First-principles data

Within N12, a sheet of Zr2SSeTe2 (space group Pm) (3 layers) is found to have a theoretical Eg of 0.00 eV.
Within rVV10, AsP5Te6 (space group Cm, No. 8) is found to have a theoretical Eg of 0.00 eV.
Within HSE, Hf3Zn2Pb (space group P4/mmm, No. 123) is found to have a theoretical Eg of 0.00 eV.
A thin (10-10)-oriented layer of Fe2Ge (about 11 Å thick) was studied in HSE12s, where its theoretical Eg equals 0.00 eV.
Within HSE12s, an alpha-TiPd(100) slab (13.6 Å film) is found to have a theoretical Eg of 0.00 eV.
Within HSE, a CdHgS2(110) slab (space group I-42d, No. 122) (6.2 Å film) is found to have a theoretical Eg of 2.18 eV.
Within HSE, the (110) surface of Cu3BiSe4 (space group Pmn21) (10.4 Å film) is found to have a theoretical Eg of 0.00 eV.
Within B3LYP, Ba3As2O2Se6 (space group P-3m1, No. 164) is found to have a theoretical Eg of 1.94 eV.
Within r²SCAN, Ag2Al2STe3 (space group C2, No. 5) is found to have a theoretical Eg of 1.69 eV.
The (110) surface of HoNiBi (space group F-43m) (4.5 Å film) was studied in GGA-PBEsol, where its theoretical Eg equals 0.00 eV.
Ba2Sr2HfSnS8 (space group Pm) was studied in r²SCAN, where its theoretical Eg equals 2.90 eV.
Within PBEsol+DMFT, Y3CoAl3Sn2 (space group P-62m, No. 189) is found to have a theoretical Eg of 0.00 eV.